Calculated properties

δ-Pd2Al3, (11-20)-oriented surface, film thickness 6.3 Å
functional: optPBE-vdW
remark: doubtful: the k-mesh, or the interpolation on it, may be too coarse
mean density of states in a window of roughly ±0.2 eV centred on EF: 0.491 states/eV per atom

orthorhombic LaNi2GeN (No. 63), (100)-oriented surface, film thickness 5.5 Å
functional: GGA-PBEsol
work function φ: 3.9 eV

monoclinic InGa5AlSb7 (No. 8), V_{Ga}^0 (site 5 of 5), 28-atom supercell, referenced to the pure elements
functional: GGA-PBEsol
remark: doubtful
E_f: 2.0 eV

tetragonal ordered CuGa0.5Al0.5S2 (No. 121), Zn_{Cu}, x_Zn = 10%
functional: HSE
theoretical largest eigenvalue gap in the neighborhood of the Fermi level: 1.948 eV
theoretical energy of the lowest unoccupied state relative to the highest occupied state: 0.000 eV

monoclinic Zr2IrZn (No. 11), (010)-oriented surface, film thickness 8.6 Å
functional: r²SCAN
work function φ: 3.9 eV

Zn3GeTe2F6 (C2), Bi substituting for Te, 12.5% Bi
functional: HSE
theoretical energy of the lowest unoccupied state relative to the highest occupied state: 0.872 eV
net spin magnetic moment per cell: 1 μB
maximum site-projected spin moment: 0.289 μB

monoclinic Ba2SrSn2Sb4 (No. 12), (010)-oriented surface, film thickness 5.3 Å
functional: HSE
theoretical E_gap: 0.5 eV

orthorhombic Zr5Zn2Sn (No. 69), V_{Sn}^0, supercell size: 32 atoms
functional: GGA-PBEsol
average outward movement of the atoms coordinating the defect site: -0.061 angstrom
largest displacement magnitude among host-lattice atoms: 0.196 angstrom

monoclinic Fe5O8 (No. 12), (110)-oriented surface, film thickness 4.8 Å
functional: r²SCAN
maximum site-projected spin moment: 3.919 μB

cubic MgTaIrZn (No. 216), (110)-oriented surface, film thickness 13.3 Å
functional: MACE-MPA-0 (machine-learned potential)
surface energy σ: 1.4 J m-2

rhombohedral SbP (No. 160), 2D slab, number of layers: 5
functional: rVV10
remark: doubtful
work function φ: 4.0 eV

tetragonal Ba3SiO5 (No. 140), Zn_{Si}, substituted fraction x = 1/4
functional: GGA-PBEsol
theoretical largest eigenvalue gap in the neighborhood of the Fermi level: 3.740 eV
theoretical energy of the lowest unoccupied state relative to the highest occupied state: 0.000 eV

tetragonal ordered In0.4Ga0.2Al0.4Sb (No. 119), (100)-oriented surface, film thickness 6.7 Å
functional: HSEsol
theoretical smallest valence-to-conduction band gap at the same k-point: 0.869 eV

triclinic GaAl2As2Sb (No. 1)
functional: DD-r²SCANH
theoretical largest eigenvalue gap in the neighborhood of the Fermi level: 0.981 eV
theoretical energy of the lowest unoccupied state relative to the highest occupied state: 0.981 eV

rhombohedral Pb2CdSnSe4 (No. 166), Pb_{Sn}^0, supercell size: 32 atoms
functional: HSE
average outward movement of the atoms coordinating the defect site: 0.041 angstrom
largest displacement magnitude among host-lattice atoms: 0.041 angstrom

monoclinic Sc3Te4 (No. 12), (110)-oriented surface, film thickness 11.6 Å
functional: HSE
work function φ: 4.0 eV